## formerly bare GaN(101̄0) after exchanging 2.0 N per nm² for Br at 3 Br per N, surface unit cell of 0.99 nm²
r²SCAN+rVV10 results
number of severed backbonds in the slab cell: 0

## a rearranged form of bare β-Si3N4(0001), after adsorbing 4.0 H per nm², 1.50 nm² cell
r²SCAN+rVV10 results
number of severed backbonds in the slab cell: 0

## O/Cl-Ge(111) (one Cl atop every surface Ge, 7.2 O per nm²), surface unit cell of 1.25 nm²
r²SCAN+rVV10 results
remark: a rebuilt layer, which a real surface needn't reach
number of severed backbonds in the slab cell: 9

## HBr/α-MoO₃(010) adsorption system (1.5 molecules nm⁻², initially clean surface), surface unit cell of 1.29 nm²
r²SCAN+rVV10 results
remark: the slab may be too thin
number of severed backbonds in the slab cell: 0

## Au(111) + 20.6 F/nm² (adsorbed on the bare surface), surface unit cell of 0.87 nm²
r²SCAN+rVV10 results
remark: a rebuilt layer, which a real surface needn't reach
number of severed backbonds in the slab cell: 32

## initially bare Cu₂O(111) surface at HBr coverage of 0.8 nm⁻², surface unit cell of 1.24 nm²
r²SCAN+rVV10 results
remark: a rebuilt layer, which a real surface needn't reach; its electronic state is in doubt
number of severed backbonds in the slab cell: 10